DFT results

bare amorphous InGaZnO4, surface Ga atom (bonded to 3 O, and to N of the adsorbate; 1.0 Å below the adsorbate-free surface's top heavy atom) beside reacted Ta(NMe2)5 (split into C8H24N4Ta (on Ga and O) and C2H6N (on Ga)), coverage 0.86 per nm² by r²SCAN ΔSCF on r²SCAN+rVV10 geometries (remark: its lab check passed, but had no case like this; one small patch, and a learned potential made the glass; its calibration, in a metal, may not carry over; other products may be lower) => core-level Ga 2p3/2 binding energy (from the vacuum level of the adsorbate-free surface, calibrated to one measured line) 1123.36 eV